## Hf₂ZrTi₄N₇ [#107], substitutional Cl impurity at the N site (Cl_N) (site 5 of 7), 7.14% Cl
PBEsol results
unit cell dimension a: 3.074 Å
lattice constant c: 32.52 Å
mean distance between the dopant and its 6 nearest neighbours: 2.515 Å
ΔV/V (per-atom volumes): 5.744 %

## HfTiZr2O8 [Fmm2], Nb substituting for Zr, 1 in 4
PBE results
unit cell dimension a: 7.157 Å
b-axis length: 7.126 Å
lattice constant c: 10.50 Å
mean distance between the dopant and its 4 nearest neighbours: 1.969 Å
ΔV/V (per-atom volumes): -0.607 %

## GeSi5 [Cm], Sb substituting for Ge (site 1 of 2), 25% Sb
r²SCAN results
unit cell dimension a: 10.79 Å
b-axis length: 3.945 Å
lattice constant c: 12.64 Å
mean distance between the dopant and its 4 nearest neighbours: 2.581 Å
ΔV/V (per-atom volumes): 1.778 %

## Pd₄GeSi₃ [#146], substitutional Sn impurity at the Ge site (Sn_Ge), 1 in 4
PBE results
unit cell dimension a: 6.901 Å
lattice constant c: 8.845 Å
mean distance between the dopant and its 13 nearest neighbours: 2.921 Å
ΔV/V (per-atom volumes): 1.508 %